DFT results

r²SCAN+rVV10 gives RbLiSnO₂ [C2/m, no. 12] an average volume per atom of 18.3 A^3/atom.
r²SCAN+rVV10 predicts that rhodium(III) bromide (RhBr₃) [C2/m, no. 12] has an average Rh Bader charge of 0.71 e and an average Br Bader charge of -0.24 e.
r²SCAN+U gives MgCoAs₂O₇ [P2₁/c, no. 14] a Mg-site Vzz of -0.85 ×10²¹ V/m², a Mg quadrupolar asymmetry parameter ηQ of 0.60, a Mg NQCC (absolute value) of 4.08 MHz, a highest nuclear quadrupole resonance frequency of magnesium of 1.16 MHz, a Co-site Vzz of -8.41 ×10²¹ V/m² and a Co quadrupolar asymmetry parameter ηQ of 0.68.
r²SCAN gives Cu₂GaSe₂S [Cc, no. 9] an occupation n_3d per Cu atom of 9.6, a DOS-weighted average of E − EF over occupied Cu 3d states of -2.20 eV, an occupation n_4s per Ga atom of 1.0, a DOS-weighted average of E − EF over occupied Ga 4s states of -7.75 eV, an occupation n_4p per Ga atom of 1.7 and an occupation n_4p per Se atom of 4.6.
r²SCAN predicts that MgNbRhZn [F-43m] has a partial DOS of Nb 4d states at EF per eV and Nb atom of 0.27, a partial DOS of Rh 4d states at EF per eV and Rh atom of 0.13 and a partial DOS of Zn 3d states at EF per eV and Zn atom of 0.004.
r²SCAN predicts that the 99Ru Mössbauer spectrum of Rb2RuF8 [C2/m] has a δ(Ru) relative to metallic Ru of 0.08 mm/s, a Mössbauer quadrupole coupling of ruthenium of -0.23 mm/s, a Ru-site Vzz of -2.92 ×10²¹ V/m² and a Ru quadrupolar asymmetry parameter ηQ of 0.21.
r²SCAN gives Li₄RhIrGa₂ [P-4m2, no. 115] a width of the hyperbolic frequency range of 0.00 eV and an avg. Im ε_inter for λ from 800 to 2500 nm of 31.
r²SCAN gives SrLaRu₂O₆ [Pmn2₁, no. 31] a mass per unit volume of 7.08 g/cc.